Simulation summary

hcp Mg [P6_3/mmc, No. 194], +1.5% strain applied along the [11-20] axis by MACE-MPA-0 (machine-learned potential) => lowest optical phonon at the zone centre (negative if imaginary) 118.0 cm⁻¹
SnS2, two-dimensional (2D) nanosheet by PET-OMat-S (machine-learned potential) => lowest optical phonon at the zone centre (negative if imaginary) 187.4 cm⁻¹
AlB2-type YB2 by PET-MAD-S 1.6 (machine-learned potential) => lowest optical phonon at the zone centre (negative if imaginary) 322.9 cm⁻¹
GeSSe [P3m1, No. 156], keeping the SnSSe lattice by PBE+D3(BJ) => lowest optical phonon at the zone centre (negative if imaginary) 131.6 cm⁻¹